DFT results

Crystal, Space group, System, Functional, Remark, "Thermal conductivity (lattice part, 200 K) [W/(m K)]", "Thermal conductivity (lattice part, 400 K) [W/(m K)]", "Thermal conductivity (lattice part, 600 K) [W/(m K)]"
monoclinic hafnium oxide, P2₁/c, "point defect B_Hf, defect charge +3, off-center B resembling an interstitial next to a vacancy, scattering by free carriers excluded, 1e20 defects per cm³, mean over crystal directions", PBEsol (partly with r²SCAN force constants) + T-matrix and Boltzmann transport, the same calculation in r2SCAN missed its lab check on dopants that give free carriers; the defect's scattering is probably a little low; the host's anharmonic force constants fit less well than usual, 12.8, 7.34, 5.34